Relaxed structures from a DFT study of these cases:
- diethylzinc adsorbed on a full inhibitor layer of aniline (bound by aniline + OH* → C6H6N* + H2O; 4.2 per nm²) on amorphous HfO2 with 6.7 OH per nm²
- the reaction O-H* + ZnEt2 → O-ZnEt* + C2H6 (ZnEt2 = diethylzinc) at a full inhibitor layer of aniline (bound by aniline + OH* → C6H6N* + H2O; 4.2 per nm²) on amorphous HfO2 with 6.7 OH per nm²
- the reaction [C6H5N]H* + ZnEt2 → [C6H5N]ZnEt* + C2H6 (ZnEt2 = diethylzinc) at a full inhibitor layer of aniline (bound by aniline + OH* → C6H6N* + H2O; 4.2 per nm²) on amorphous HfO2 with 6.7 OH per nm²
- diethylzinc adsorbed on a full inhibitor layer of aniline (bound by aniline + OH* → C6H6N* + H2O; 4.2 per nm²), less one molecule per cell, on amorphous HfO2 with 6.7 OH per nm²
- the reaction O-H* + ZnEt2 → O-ZnEt* + C2H6 (ZnEt2 = diethylzinc) at a full inhibitor layer of aniline (bound by aniline + OH* → C6H6N* + H2O; 4.2 per nm²), less one molecule per cell, on amorphous HfO2 with 6.7 OH per nm²
- the reaction [C6H6N]* + ZnEt2 → Et* + [C6H6N]ZnEt (ZnEt2 = diethylzinc) at a full inhibitor layer of aniline (bound by aniline + OH* → C6H6N* + H2O; 4.2 per nm²), less one molecule per cell, on amorphous HfO2 with 6.7 OH per nm²

They can include metastable forms and reference structures, such as a clean host or a free molecule. Learned potentials proposed many of the starting structures, and made any amorphous part.

A slab (C34H49Hf28N5O58Zn), relaxed in r2SCAN+rVV10 with the first 49 atoms held:
175
Lattice="11.0452 0 0 -0.3012 10.8186 0 0 0 32.5" pbc="T T F"
H 3.936 6.808 6
O 4.147 7.473 6.655
H 0.503 1.544 7.021
H 2.618 3.776 7.005
O 1.034 0.885 7.479
O 1.971 3.436 7.627
H 6.892 8.544 7.691
O 1.544 9.102 7.869
O 9.528 8.735 8.066
Hf 3.057 7.979 8.209
H 4.377 10.627 8.22
O 2.018 6.307 8.3
O 4.565 9.685 8.312
O 6.901 8.257 8.61
Hf -0.088 9.996 8.559
O 10.165 4.413 8.75
Hf 2.333 1.742 8.914
O 4.261 1.958 8.916
Hf 1.026 4.792 8.981
H 6.879 6.044 8.958
O 9.872 0.572 9.287
O 6.962 5.309 9.578
O 7.571 2.533 9.751
Hf 8.725 8.243 9.782
O 1.72 0.124 9.932
Hf 5.617 9.168 10.042
O 1.548 3.061 10.13
Hf 8.717 4.309 10.109
O 3.958 7.954 10.117
Hf 5.618 2.347 10.356
O 9.403 6.454 10.389
O 10.53 9.066 10.431
O 5.564 0.263 10.567
Hf 8.797 1.012 10.78
O 7.66 9.826 10.836
O 0.983 5.385 10.872
O 5.046 4.194 10.951
O 6.887 7.56 10.973
O 9.74 2.813 11.216
Hf 6.206 5.764 11.69
O 1.466 8.172 11.661
Hf 0.733 10.249 11.7
Hf -0.152 6.857 11.828
Hf 0.517 3.438 11.92
O 7.726 4.499 11.956
O 4.279 2.079 12.061
O 6.846 1.814 12.203
Hf 3.387 7.977 12.179
O 5.192 9.052 12.168
O 9.96 0.185 12.264
O 1.001 1.492 12.348
O 4.178 6.127 12.351
Hf 5.149 0.294 12.649
O 10.276 5.038 12.582
O 2.79 10.182 12.554
Hf 4.045 3.956 12.814
O 9.399 8.107 12.786
Hf 7.378 8.704 12.752
O 2.073 4.039 13.155
O 6.745 6.896 13.472
O 6.691 10.463 13.517
Hf 7.472 3.153 13.572
O 5.805 4.342 13.607
O 0.435 9.916 13.724
O 0.368 6.872 13.911
Hf 10.771 1.07 13.985
O -0.059 3.151 14.184
O 8.845 1.75 14.304
O 2.995 8.099 14.266
O 4.446 0.033 14.569
Hf 10.224 5.147 14.561
Hf 10.144 8.613 14.743
O 3.868 2.827 14.81
O 8.28 4.699 14.824
Hf 2.218 10.07 14.783
O 7.94 8.76 14.86
O 6.486 1.91 14.952
H 5.679 4.977 15.007
O 1.572 1.233 15.08
Hf 1.87 3.339 15.096
Hf 7.899 0.152 15.181
O 3.233 5.259 15.215
Hf 7.463 6.67 15.363
Hf 1.885 6.798 15.378
O 9.62 10.541 15.379
O 9.475 6.829 15.6
O 0.754 5.015 15.774
O 0.947 8.632 15.844
Hf 4.848 1.488 15.914
O 5.805 5.398 15.925
O 6.506 0.162 16.718
H 7.496 3.496 16.657
N 3.09 10.691 16.875
Hf 4.144 4.839 17.019
H 3.849 10.048 17.115
H 0.828 0.592 17.222
O 2.529 3.458 17.151
N 6.807 7.536 17.17
H 5.856 7.282 17.41
H 9.311 8.443 17.432
N 2.706 6.618 17.458
H 6.265 10.427 17.515
H 3.438 7.32 17.596
N 5.106 2.859 17.705
C 7.528 3.285 17.716
H 2.211 2.844 17.83
H 9.619 3.712 17.865
H 0.513 5.183 18.039
C 2.782 0.306 18.073
C 1.444 0.723 18.103
C 7.261 8.446 18.094
C 8.59 8.901 18.099
H 4.422 2.546 18.398
C 6.357 2.929 18.39
C 8.724 3.416 18.408
H 6.116 5.879 18.549
C 1.758 6.874 18.485
N 5.133 5.667 18.691
C 0.635 6.058 18.664
C 9.019 9.841 19.021
H 10.058 10.144 19.001
C 6.399 8.958 19.092
H 10.916 1.622 19.24
H 2.779 8.629 19.174
H 5.386 8.565 19.157
H 4.561 0.08 19.268
C 3.526 0.414 19.261
C 0.906 1.298 19.252
C 1.908 7.995 19.301
C 10.722 6.393 19.611
H 9.846 5.763 19.723
C 6.425 2.68 19.763
C 8.781 3.196 19.782
H 2.907 4.619 19.766
C 4.903 5.427 20.03
C 6.848 9.887 20.024
C 8.158 10.351 19.986
H 5.519 2.433 20.307
H 9.708 3.331 20.328
C 0.953 8.32 20.252
C 2.974 0.961 20.412
C 1.664 1.432 20.411
C 7.623 2.821 20.448
C -0.175 7.523 20.409
C 3.712 4.822 20.47
H 8.806 0.265 20.702
H 6.816 6.172 20.671
H 6.165 10.241 20.789
H 1.09 9.208 20.859
C 5.891 5.701 20.994
H 10.101 7.796 21.122
H 3.576 1.032 21.311
H 1.236 1.881 21.3
H 7.639 2.658 21.52
H 3.386 8.69 21.486
H 0.435 4.489 21.617
C 3.554 4.456 21.801
H 2.645 3.948 22.102
H 9.38 5.773 22.188
C 5.719 5.344 22.319
H 4.375 7.674 22.513
C 3.629 8.47 22.528
C 0.288 4.89 22.629
C 4.551 4.708 22.738
H 9.275 4.147 22.842
Zn 1.4 6.485 22.793
C 9.839 5.085 22.903
H 4.112 9.364 22.943
H 6.509 5.555 23.032
H 0.686 4.133 23.318
C 2.39 8.069 23.332
H 1.677 8.903 23.363
H 4.421 4.416 23.773
H 9.661 5.496 23.901
H 2.68 7.901 24.377

A slab (C34H49Hf28N5O58Zn), relaxed in r2SCAN+rVV10 with the first 49 atoms held:
175
Lattice="11.0452 0 0 -0.3012 10.8186 0 0 0 32.5" pbc="T T F"
H 3.936 6.808 6
O 4.147 7.473 6.655
H 0.503 1.544 7.021
H 2.618 3.776 7.005
O 1.034 0.885 7.479
O 1.971 3.436 7.627
H 6.892 8.544 7.691
O 1.544 9.102 7.869
O 9.528 8.735 8.066
Hf 3.057 7.979 8.209
H 4.377 10.627 8.22
O 2.018 6.307 8.3
O 4.565 9.685 8.312
O 6.901 8.257 8.61
Hf -0.088 9.996 8.559
O 10.165 4.413 8.75
Hf 2.333 1.742 8.914
O 4.261 1.958 8.916
Hf 1.026 4.792 8.981
H 6.879 6.044 8.958
O 9.872 0.572 9.287
O 6.962 5.309 9.578
O 7.571 2.533 9.751
Hf 8.725 8.243 9.782
O 1.72 0.124 9.932
Hf 5.617 9.168 10.042
O 1.548 3.061 10.13
Hf 8.717 4.309 10.109
O 3.958 7.954 10.117
Hf 5.618 2.347 10.356
O 9.403 6.454 10.389
O 10.53 9.066 10.431
O 5.564 0.263 10.567
Hf 8.797 1.012 10.78
O 7.66 9.826 10.836
O 0.983 5.385 10.872
O 5.046 4.194 10.951
O 6.887 7.56 10.973
O 9.74 2.813 11.216
Hf 6.206 5.764 11.69
O 1.466 8.172 11.661
Hf 0.733 10.249 11.7
Hf -0.152 6.857 11.828
Hf 0.517 3.438 11.92
O 7.726 4.499 11.956
O 4.279 2.079 12.061
O 6.846 1.814 12.203
Hf 3.387 7.977 12.179
O 5.192 9.052 12.168
O 9.96 0.186 12.264
O 1.001 1.492 12.348
O 4.177 6.126 12.349
Hf 5.152 0.294 12.648
O 10.277 5.037 12.582
O 2.79 10.182 12.554
Hf 4.045 3.955 12.814
O 9.399 8.107 12.786
Hf 7.379 8.703 12.752
O 2.073 4.038 13.157
O 6.746 6.896 13.472
O 6.694 10.463 13.514
Hf 7.473 3.154 13.572
O 5.804 4.342 13.607
O 0.434 9.917 13.724
O 0.367 6.871 13.911
Hf 10.773 1.071 13.986
O -0.057 3.152 14.187
O 8.846 1.752 14.301
O 2.996 8.098 14.266
O 4.45 0.034 14.566
Hf 10.226 5.146 14.562
Hf 10.144 8.615 14.746
O 3.869 2.826 14.812
O 8.28 4.701 14.823
Hf 2.222 10.069 14.779
O 7.941 8.761 14.861
O 6.487 1.909 14.952
H 5.677 4.982 15.002
O 1.576 1.234 15.077
Hf 1.871 3.34 15.099
Hf 7.899 0.155 15.178
O 3.23 5.257 15.217
Hf 7.465 6.672 15.365
Hf 1.882 6.799 15.38
O 9.619 10.542 15.382
O 9.476 6.828 15.601
O 0.752 5.017 15.782
O 0.943 8.633 15.843
Hf 4.849 1.487 15.915
O 5.803 5.404 15.921
O 6.515 0.159 16.72
H 7.5 3.513 16.651
N 3.092 10.68 16.862
Hf 4.148 4.845 17.018
H 3.853 10.044 17.111
H 0.799 0.474 17.194
O 2.535 3.456 17.153
N 6.812 7.532 17.176
N 2.721 6.645 17.447
H 5.848 7.313 17.395
H 9.35 8.315 17.507
H 6.281 10.425 17.519
H 3.457 7.348 17.556
N 5.115 2.867 17.701
C 7.536 3.292 17.708
H 2.21 2.854 17.838
H 9.632 3.705 17.853
C 2.765 0.299 18.049
C 1.411 0.657 18.068
H 0.527 5.242 18.058
C 7.284 8.421 18.113
C 8.635 8.803 18.161
H 4.43 2.557 18.394
C 6.366 2.934 18.384
C 8.737 3.408 18.396
C 1.825 6.886 18.525
H 6.101 5.916 18.588
N 5.123 5.668 18.703
C 0.7 6.078 18.724
H 5.385 8.637 19.117
C 6.419 8.976 19.085
C 9.087 9.706 19.109
H 10.141 9.947 19.128
H 4.554 0.183 19.247
C 3.506 0.476 19.231
C 0.849 1.241 19.2
H 10.844 1.513 19.181
H 2.912 8.591 19.248
C 2.039 7.961 19.387
H 2.873 4.591 19.678
C 6.439 2.674 19.754
C 8.799 3.168 19.766
C 10.855 6.365 19.75
H 9.976 5.743 19.878
C 4.854 5.404 20.027
C 6.887 9.876 20.037
C 8.222 10.262 20.046
C 1.604 1.451 20.349
H 5.534 2.428 20.301
H 9.733 3.283 20.305
C 2.935 1.043 20.362
C 7.642 2.795 20.435
C 3.649 4.788 20.415
C 1.147 8.241 20.413
C 0.022 7.446 20.598
H 8.888 0.15 20.781
H 6.729 6.167 20.754
H 6.2 10.265 20.781
C 5.798 5.682 21.034
H 1.329 9.099 21.051
H 1.159 1.904 21.226
H 3.535 1.18 21.253
H 10.36 7.67 21.387
H 7.663 2.617 21.504
H 4.087 8.32 21.625
C 3.427 4.427 21.736
H 2.495 3.941 22.002
C 5.568 5.32 22.347
H 0.558 5.385 22.615
C 4.384 4.681 22.717
C 3.851 8.304 22.696
H 2.565 10.082 22.726
Zn 2.467 6.969 22.989
H 4.267 10.446 22.979
H 6.321 5.536 23.097
H 4.77 7.971 23.189
C 3.483 9.707 23.189
C 0.943 5.877 23.516
H 4.212 4.387 23.745
H 0.145 6.558 23.837
H 1.945 4.102 24.313
H 3.318 9.724 24.269
C 1.199 4.842 24.615
H 0.294 4.286 24.883
H 1.571 5.304 25.533

A slab (C34H49Hf28N5O58Zn), relaxed in r2SCAN+rVV10 with the first 49 atoms held:
175
Lattice="11.0452 0 0 -0.3012 10.8186 0 0 0 32.5" pbc="T T F"
H 3.936 6.808 6
O 4.147 7.473 6.655
H 0.503 1.544 7.021
H 2.618 3.776 7.005
O 1.034 0.885 7.479
O 1.971 3.436 7.627
H 6.892 8.544 7.691
O 1.544 9.102 7.869
O 9.528 8.735 8.066
Hf 3.057 7.979 8.209
H 4.377 10.627 8.22
O 2.018 6.307 8.3
O 4.565 9.685 8.312
O 6.901 8.257 8.61
Hf -0.088 9.996 8.559
O 10.165 4.413 8.75
Hf 2.333 1.742 8.914
O 4.261 1.958 8.916
Hf 1.026 4.792 8.981
H 6.879 6.044 8.958
O 9.872 0.572 9.287
O 6.962 5.309 9.578
O 7.571 2.533 9.751
Hf 8.725 8.243 9.782
O 1.72 0.124 9.932
Hf 5.617 9.168 10.042
O 1.548 3.061 10.13
Hf 8.717 4.309 10.109
O 3.958 7.954 10.117
Hf 5.618 2.347 10.356
O 9.403 6.454 10.389
O 10.53 9.066 10.431
O 5.564 0.263 10.567
Hf 8.797 1.012 10.78
O 7.66 9.826 10.836
O 0.983 5.385 10.872
O 5.046 4.194 10.951
O 6.887 7.56 10.973
O 9.74 2.813 11.216
Hf 6.206 5.764 11.69
O 1.466 8.172 11.661
Hf 0.733 10.249 11.7
Hf -0.152 6.857 11.828
Hf 0.517 3.438 11.92
O 7.726 4.499 11.956
O 4.279 2.079 12.061
O 6.846 1.814 12.203
Hf 3.387 7.977 12.179
O 5.192 9.052 12.168
O 9.966 0.188 12.261
O 1.005 1.495 12.352
O 4.18 6.127 12.351
Hf 5.154 0.293 12.648
O 10.275 5.036 12.581
O 2.79 10.182 12.557
Hf 4.046 3.953 12.813
O 9.396 8.111 12.791
Hf 7.376 8.694 12.756
O 2.074 4.042 13.155
O 6.745 6.89 13.475
O 6.699 10.46 13.511
Hf 7.474 3.155 13.568
O 5.804 4.338 13.617
O 0.434 9.919 13.724
O 0.366 6.871 13.908
Hf 10.775 1.072 13.987
O -0.054 3.152 14.187
O 8.849 1.756 14.301
O 2.997 8.097 14.263
O 4.455 0.028 14.565
Hf 10.229 5.147 14.56
Hf 10.142 8.615 14.749
O 3.868 2.819 14.799
O 8.281 4.706 14.819
Hf 2.221 10.073 14.779
O 6.488 1.902 14.946
O 7.929 8.75 14.878
H 5.684 4.969 15.012
O 1.574 1.231 15.087
Hf 1.875 3.344 15.097
Hf 7.898 0.157 15.175
O 3.22 5.248 15.224
Hf 7.472 6.669 15.376
Hf 1.885 6.803 15.377
O 9.615 10.54 15.377
O 9.483 6.826 15.601
O 0.754 5.014 15.781
O 0.942 8.636 15.838
Hf 4.849 1.49 15.906
O 5.804 5.398 15.932
H 7.504 3.553 16.583
O 6.522 0.157 16.722
N 3.112 10.682 16.864
Hf 4.153 4.856 17.023
O 2.559 3.446 17.149
H 3.879 10.044 17.086
N 6.863 7.456 17.237
H 0.848 0.536 17.264
N 2.739 6.69 17.429
H 5.929 7.178 17.517
H 3.478 7.39 17.526
H 9.395 8.274 17.515
H 6.299 10.423 17.521
C 7.563 3.341 17.64
N 5.154 2.875 17.677
H 9.652 3.805 17.739
H 2.23 2.832 17.822
H 0.471 5.384 17.958
C 2.826 0.295 18.071
C 1.481 0.683 18.13
C 7.332 8.393 18.128
C 8.682 8.784 18.154
C 6.411 2.968 18.337
C 8.776 3.486 18.3
H 4.485 2.57 18.387
C 1.838 6.944 18.503
C 0.678 6.182 18.659
N 4.993 5.584 18.822
H 5.998 5.742 18.852
H 5.43 8.669 19.109
C 6.469 8.991 19.075
C 9.138 9.715 19.072
H 10.194 9.952 19.083
H 4.644 0.13 19.217
C 3.601 0.436 19.237
C 0.958 1.247 19.292
H 10.959 1.541 19.303
H 2.997 8.566 19.305
C 2.094 7.972 19.411
H 2.781 4.374 19.643
C 6.517 2.715 19.708
C 8.875 3.245 19.666
C 10.855 6.443 19.71
H 9.953 5.851 19.812
C 6.942 9.916 20.001
C 8.279 10.295 20.001
C 4.434 5.69 20.086
H 9.815 3.38 20.187
H 5.63 2.443 20.274
C 3.067 0.98 20.398
C 1.743 1.41 20.428
C 7.738 2.844 20.357
C 3.241 5.013 20.393
C 1.228 8.221 20.465
C 0.079 7.455 20.623
H 8.949 0.195 20.721
H 6.257 10.336 20.732
H 5.933 7.006 20.897
C 5.014 6.469 21.104
H 8.128 6.044 21.239
H 1.459 9.018 21.163
H 3.692 1.082 21.279
H 1.33 1.85 21.328
H 7.802 2.62 21.417
H 10.437 7.65 21.436
C 2.621 5.161 21.621
H 1.684 4.648 21.808
H 6.181 1.39 22.287
C 8.06 5.852 22.318
C 4.393 6.599 22.343
H 4.485 3.277 22.407
Zn 6.595 4.603 22.603
H 8.999 5.349 22.584
C 3.188 5.96 22.609
H 7.066 7.746 22.776
H 8.81 7.833 22.906
C 5.319 3.228 23.115
H 4.856 7.22 23.103
C 7.95 7.177 23.078
C 5.825 1.788 23.242
H 5.043 1.105 23.595
H 2.705 6.073 23.571
H 6.659 1.702 23.945
H 4.895 3.548 24.075
H 7.877 7.022 24.158

A slab (C34H49Hf28N5O58Zn), relaxed in r2SCAN+rVV10 with the first 49 atoms held:
175
Lattice="11.0452 0 0 -0.3012 10.8186 0 0 0 32.5" pbc="T T F"
H 3.936 6.808 6
O 4.147 7.473 6.655
H 0.503 1.544 7.021
H 2.618 3.776 7.005
O 1.034 0.885 7.479
O 1.971 3.436 7.627
H 6.892 8.544 7.691
O 1.544 9.102 7.869
O 9.528 8.735 8.066
Hf 3.057 7.979 8.209
H 4.377 10.627 8.22
O 2.018 6.307 8.3
O 4.565 9.685 8.312
O 6.901 8.257 8.61
Hf -0.088 9.996 8.559
O 10.165 4.413 8.75
Hf 2.333 1.742 8.914
O 4.261 1.958 8.916
Hf 1.026 4.792 8.981
H 6.879 6.044 8.958
O 9.872 0.572 9.287
O 6.962 5.309 9.578
O 7.571 2.533 9.751
Hf 8.725 8.243 9.782
O 1.72 0.124 9.932
Hf 5.617 9.168 10.042
O 1.548 3.061 10.13
Hf 8.717 4.309 10.109
O 3.958 7.954 10.117
Hf 5.618 2.347 10.356
O 9.403 6.454 10.389
O 10.53 9.066 10.431
O 5.564 0.263 10.567
Hf 8.797 1.012 10.78
O 7.66 9.826 10.836
O 0.983 5.385 10.872
O 5.046 4.194 10.951
O 6.887 7.56 10.973
O 9.74 2.813 11.216
Hf 6.206 5.764 11.69
O 1.466 8.172 11.661
Hf 0.733 10.249 11.7
Hf -0.152 6.857 11.828
Hf 0.517 3.438 11.92
O 7.726 4.499 11.956
O 4.279 2.079 12.061
O 6.846 1.814 12.203
Hf 3.387 7.977 12.179
O 5.192 9.052 12.168
O 9.966 0.177 12.255
O 4.162 6.109 12.331
O 0.996 1.487 12.351
O 2.798 10.173 12.538
Hf 5.142 0.292 12.635
O 10.285 5.026 12.566
Hf 4.02 3.999 12.761
O 9.383 8.092 12.78
Hf 7.363 8.689 12.761
O 2.084 3.909 13.205
O 6.704 6.88 13.466
O 6.67 10.454 13.529
Hf 7.456 3.123 13.605
O 5.753 4.248 13.62
O 0.438 9.909 13.716
O 0.377 6.877 13.889
Hf 10.787 1.067 13.985
O -0.074 3.146 14.239
O 8.852 1.721 14.261
O 3.022 8.116 14.254
O 4.397 0.17 14.529
Hf 10.22 5.137 14.537
Hf 10.152 8.588 14.732
O 8.262 4.698 14.777
Hf 2.218 10.085 14.771
O 7.922 8.729 14.863
H 5.694 4.899 15.013
O 1.577 1.211 15.121
O 6.568 1.906 15.111
O 3.227 5.259 15.137
Hf 7.93 0.124 15.17
Hf 1.853 3.348 15.225
O 3.888 2.898 15.322
Hf 7.449 6.624 15.367
Hf 1.922 6.807 15.374
O 9.629 10.515 15.358
O 9.468 6.8 15.58
O 0.75 5.079 15.741
O 0.937 8.619 15.832
O 5.828 5.307 15.928
Hf 4.93 1.361 16.06
O 6.598 0.019 16.763
H 10.561 2.05 16.769
H 4.016 9.728 16.789
N 3.256 10.413 16.806
H 8.647 3.765 16.919
Hf 4.093 4.625 16.943
H 9.393 8.458 17.216
O 2.26 3.664 17.287
N 6.941 7.371 17.268
N 2.783 6.599 17.443
H 10.193 4.418 17.452
H 0.145 6.096 17.504
H 6.395 10.228 17.511
H 1.207 0.549 17.621
H 3.592 7.195 17.632
C 10.021 2.275 17.692
C 9.428 3.673 17.677
H 6.094 6.965 17.663
H 9.265 1.495 17.821
N 4.635 2.507 17.912
H 7.265 2.366 17.989
C 8.768 8.797 18.029
C 2.806 10.519 18.137
H 3.665 2.33 18.175
H 6.203 5.161 18.208
C 7.486 8.245 18.185
C 1.862 0.263 18.437
C 0.544 6.431 18.449
H 10.729 2.141 18.516
C 1.904 6.769 18.547
H 8.988 3.936 18.639
N 5.268 5.282 18.6
H 10.333 9.975 18.834
Zn 1.44 3.878 18.916
C 6.812 2.298 18.971
C 9.319 9.634 18.983
H 4.622 9.753 18.982
C 5.428 2.359 19.073
C 3.635 10.145 19.2
H 9.671 6.391 19.394
C 6.786 8.599 19.359
C 10.722 6.625 19.521
H 5.825 8.13 19.546
C 1.477 0.426 19.763
C 2.351 7.294 19.762
H 7.559 5.616 19.881
H 3.396 7.55 19.871
H 0.505 0.851 19.986
H 8.668 2.095 20.001
C 5.425 5.38 19.972
C 7.595 2.154 20.105
C 8.614 9.972 20.13
C 4.849 2.281 20.339
C 7.339 9.444 20.309
H 3.769 2.328 20.428
H 3.354 5.102 20.452
C 6.699 5.562 20.542
C 3.236 10.297 20.516
C 0.138 7.147 20.718
C 2.298 0.03 20.812
C 1.083 3.765 20.81
C 1.484 7.479 20.826
H 9.97 4.106 20.853
C 4.339 5.292 20.854
H 9.051 10.618 20.882
H 10.427 2.411 20.989
H 1.799 3.047 21.223
H 1.364 4.747 21.198
H 6.772 9.683 21.201
C 10.716 3.426 21.269
H 3.908 9.996 21.313
C 7.016 2.073 21.364
C 5.632 2.134 21.473
H 10.504 7.311 21.545
H 1.976 0.155 21.839
H 1.871 7.89 21.751
C 6.866 5.684 21.91
H 7.635 1.97 22.248
C 4.505 5.43 22.222
H 7.865 5.822 22.311
H 5.157 2.089 22.446
H 10.632 3.487 22.36
C 5.771 5.627 22.768
H 3.637 5.357 22.869
H 5.902 5.725 23.838

A slab (C32H43Hf28N5O58Zn), relaxed in r2SCAN+rVV10 with the first 49 atoms held:
167
Lattice="11.0452 0 0 -0.3012 10.8186 0 0 0 32.5" pbc="T T F"
H 3.936 6.808 6
O 4.147 7.473 6.655
H 0.503 1.544 7.021
H 2.618 3.776 7.005
O 1.034 0.885 7.479
O 1.971 3.436 7.627
H 6.892 8.544 7.691
O 1.544 9.102 7.869
O 9.528 8.735 8.066
Hf 3.057 7.979 8.209
H 4.377 10.627 8.22
O 2.018 6.307 8.3
O 4.565 9.685 8.312
O 6.901 8.257 8.61
Hf -0.088 9.996 8.559
O 10.165 4.413 8.75
Hf 2.333 1.742 8.914
O 4.261 1.958 8.916
Hf 1.026 4.792 8.981
H 6.879 6.044 8.958
O 9.872 0.572 9.287
O 6.962 5.309 9.578
O 7.571 2.533 9.751
Hf 8.725 8.243 9.782
O 1.72 0.124 9.932
Hf 5.617 9.168 10.042
O 1.548 3.061 10.13
Hf 8.717 4.309 10.109
O 3.958 7.954 10.117
Hf 5.618 2.347 10.356
O 9.403 6.454 10.389
O 10.53 9.066 10.431
O 5.564 0.263 10.567
Hf 8.797 1.012 10.78
O 7.66 9.826 10.836
O 0.983 5.385 10.872
O 5.046 4.194 10.951
O 6.887 7.56 10.973
O 9.74 2.813 11.216
Hf 6.206 5.764 11.69
O 1.466 8.172 11.661
Hf 0.733 10.249 11.7
Hf -0.152 6.857 11.828
Hf 0.517 3.438 11.92
O 7.726 4.499 11.956
O 4.279 2.079 12.061
O 6.846 1.814 12.203
Hf 3.387 7.977 12.179
O 5.192 9.052 12.168
O 9.965 0.192 12.258
O 4.171 6.124 12.347
O 1.004 1.496 12.356
O 2.785 10.185 12.544
Hf 5.158 0.296 12.639
O 10.274 5.034 12.575
Hf 4.034 3.961 12.812
O 9.392 8.11 12.787
Hf 7.368 8.688 12.762
O 2.066 4.024 13.188
O 6.738 6.88 13.474
O 6.693 10.457 13.512
Hf 7.475 3.149 13.568
O 5.8 4.322 13.603
O 0.43 9.919 13.72
O 0.372 6.877 13.9
Hf 10.771 1.075 13.986
O -0.064 3.148 14.211
O 8.842 1.742 14.298
O 2.99 8.126 14.264
O 4.435 0.063 14.542
Hf 10.229 5.135 14.55
Hf 10.129 8.614 14.741
O 8.288 4.673 14.837
Hf 2.214 10.085 14.767
O 3.865 2.876 14.862
O 7.916 8.739 14.878
O 6.494 1.906 14.952
H 5.71 4.91 15.032
O 1.562 1.232 15.112
Hf 7.898 0.14 15.177
Hf 1.871 3.335 15.163
O 3.246 5.349 15.207
Hf 7.464 6.622 15.378
Hf 1.864 6.829 15.37
O 9.613 10.535 15.363
O 9.481 6.812 15.572
O 0.76 5.032 15.76
O 0.935 8.655 15.844
Hf 4.854 1.494 15.903
O 5.838 5.33 15.947
O 6.508 0.14 16.709
H 7.554 3.262 16.724
N 3.167 10.664 16.842
Hf 4.093 4.869 16.987
H 3.949 10.015 16.963
O 2.516 3.517 17.194
N 6.938 7.365 17.273
H 9.409 8.352 17.289
H 1.033 0.783 17.412
N 2.578 6.623 17.507
H 6.293 10.409 17.508
N 5.094 2.816 17.689
H 6.102 6.957 17.684
H 3.223 7.383 17.732
C 7.528 3.085 17.791
H 0.417 5.004 17.815
C 8.716 8.873 17.937
H 9.636 3.345 18.023
C 2.953 0.134 18.117
C 7.409 8.382 18.067
C 1.656 0.637 18.287
H 4.364 2.53 18.343
C 6.306 2.828 18.423
C 1.494 6.764 18.425
C 8.698 3.145 18.536
C 0.459 5.822 18.524
H 5.866 4.977 18.645
H 10.212 10.206 18.615
C 9.186 9.893 18.743
N 4.993 5.492 18.793
Zn 2.068 3.61 18.997
C 6.6 8.977 19.06
H 4.463 10.423 19.148
C 1.419 7.893 19.249
H 2.191 8.648 19.178
H 5.601 8.584 19.222
C 3.443 10.772 19.263
H 9.639 5.305 19.434
C 10.449 6.021 19.414
C 1.167 0.895 19.566
H 0.15 1.259 19.677
C 8.389 10.452 19.733
C 6.292 2.65 19.812
C 8.675 2.983 19.917
C 7.091 9.978 19.888
C 5.182 6.149 20.002
H 7.248 5.568 20.169
H 3.172 6.879 20.192
C 10.412 7.124 20.249
C 0.39 8.059 20.162
H 5.343 2.482 20.313
H 9.068 0.415 20.376
C 3.235 0.176 20.535
C 7.463 2.736 20.549
H 9.587 3.064 20.497
C 6.437 6.116 20.639
C 4.157 6.868 20.63
C 1.935 0.635 20.698
H 6.45 10.388 20.663
H 0.377 8.947 20.781
C 2.238 3.87 20.897
H 9.578 7.279 20.921
H 2.716 4.847 21.006
H 2.966 3.126 21.235
H 0.248 4.564 21.432
H 3.561 10.803 21.398
H 7.424 2.622 21.626
H 1.534 0.812 21.688
H 0.484 2.834 21.685
C 0.972 3.809 21.742
C 6.649 6.78 21.834
C 4.383 7.548 21.819
H 7.626 6.732 22.303
H 3.563 8.095 22.272
C 5.629 7.514 22.434
H 1.198 3.993 22.797
H 5.801 8.037 23.366
